Simulation summary

Calculations on TaAl5 (P6322) with LDA (remark: doubtful) yield a DOS within ~0.4 eV of EF of 0.477 states/eV per atom.

With GGA-PBEsol, we obtain for Sn2Si3GeP8 (Pm) a DOS within ~0.4 eV of EF of 0.196 states/eV per atom.

Calculations on Sn5Se6Te4 (P3m1) with GGA-PBE yield a DOS within ~0.4 eV of EF of 0.356 states/eV per atom.

With GGA-PBEsol, we obtain for Sc3Co2Ge3 (Cmcm) (+1% biaxial strain in the (001) plane) a DOS within ~0.4 eV of EF of 0.678 states/eV per atom, a strain energy per atom of 2.098 meV atom⁻¹ and a half-trace of the in-plane stress tensor (compression negative) of 2.197 GPa.

Calculations on ZnCdCuO3 (P4mm) with r2SCAN+rVV10 yield a DOS within ~0.4 eV of EF of 0.276 states/eV per atom, a spin polarization near the Fermi level of -4.75 % and a maximum local spin moment of 0.200 Bohr magnetons.

Calculations on NbSSe (P3m1) with r2SCAN+rVV10 (remark: doubtful) yield a DOS within ~0.4 eV of EF of 0.681 states/eV per atom.

Calculations on Ni3O4 (Fd-3m) (+3% biaxial strain in the (001) plane) with LDA yield a DOS within ~0.4 eV of EF of 0.635 states/eV per atom, a strain energy per atom of 11.59 meV atom⁻¹ and a half-trace of the in-plane stress tensor (compression negative) of 6.399 GPa.

With LDA (VWN), we obtain for FePt2Ni9 (P4/mmm) (+2% biaxial strain in the (110) plane) a DOS within ~0.4 eV of EF of 1.336 states/eV per atom, a spin polarization near the Fermi level of -48.48 % and a maximum local spin moment of 2.813 Bohr magnetons.

With GGA-PBE, we obtain for TaNb5C6 (P-6) (+1% biaxial strain in the (0001) plane) a DOS within ~0.4 eV of EF of 0.540 states/eV per atom.

Calculations on La2Ru3Fe3Si4 (P2/m) with r2SCAN+rVV10 yield a DOS within ~0.4 eV of EF of 0.575 states/eV per atom, a spin polarization near the Fermi level of -35.73 % and a maximum local spin moment of 2.037 Bohr magnetons.

Calculations on TaMo3S7Te (Cm) with vdW-DF-cx yield a DOS within ~0.4 eV of EF of 0.260 states/eV per atom.

With GGA-PBEsol, we obtain for Y5Pd2Bi (I4/mcm) (remark: doubtful: the average over energy may be far from the value at the Fermi level itself, and can even change the other way) a DOS within ~0.4 eV of EF of 1.000 states/eV per atom.

Calculations on NbS2 (Pa-3) (at 8 GPa) with rVV10 yield a DOS within ~0.4 eV of EF of 0.860 states/eV per atom.

Calculations on Zn3O4 (Fd-3m) (+2.4% biaxial strain in the (111) plane) with GGA-PBE yield a DOS within ~0.4 eV of EF of 0.832 states/eV per atom.

Calculations on Pd2NiB3 (Cmcm) with GGA-PBEsol yield a DOS within ~0.4 eV of EF of 0.322 states/eV per atom.

With RPBE, we obtain for RuPtIr2Si8 (P2/m) (at 2.5 GPa) a DOS within ~0.4 eV of EF of 0.355 states/eV per atom.

With GGA-PBEsol, we obtain for Ba (Fm-3m) a DOS within ~0.4 eV of EF of 1.706 states/eV per atom, an isotropic shear modulus μ (Hill approximation) of 4.81 GPa, a VRH Young's modulus of 12.19 GPa, an E − E_bcc of 15.62 meV atom⁻¹ and a VRH Poisson's ratio of 0.268. Measurements on Ba (A2, Im-3m) find a Poisson's ratio of 0.28 (298 K). Measurements on Ba (bcc, Im-3m) find a shear modulus of 4.86 GPa (298 K, annealed) and a Young's modulus of 13 GPa.

Calculations on Zr2TiN3 (P2/m) with LDA yield a DOS within ~0.4 eV of EF of 0.384 states/eV per atom.

Calculations on TaNb (P4/nmm) (P4/nmm order with 75% unlike pairs) with GGA-PBE yield a DOS within ~0.4 eV of EF of 1.374 states/eV per atom and an energy per atom referenced to the P4/nmm-ordered phase with 25% unlike pairs of -0.940 meV atom⁻¹.

Calculations on Ni8Ge3Si (Pmm2) (+1.5% uniaxial strain along [010], other dimensions held) with r²SCAN yield a DOS within ~0.4 eV of EF of 0.538 states/eV per atom, a strain energy per atom of 2.345 meV atom⁻¹ and a uniaxial stress σ (positive in tension) of 4.387 GPa.

With LAK, we obtain for TaWMo4P6 (Pmm2) (+1.6% biaxial strain in the (010) plane) a DOS within ~0.4 eV of EF of 0.398 states/eV per atom.

Calculations on WS2 (P21/c) (-3% uniaxial strain along [001], other dimensions held) with AM05 yield a DOS within ~0.4 eV of EF of 0.228 states/eV per atom, a strain energy per atom of 10.08 meV atom⁻¹ and a uniaxial stress σ (positive in tension) of -7.112 GPa.

Calculations on MoW2N3 (P-62c) (-1% biaxial strain in the (11-20) plane) with GGA-PBEsol yield a DOS within ~0.4 eV of EF of 0.530 states/eV per atom and a half-trace of the in-plane stress tensor (compression negative) of -8.541 GPa.

Calculations on WS3 (P6/mmm) (at 2 GPa) with r²SCAN yield a DOS within ~0.4 eV of EF of 0.465 states/eV per atom.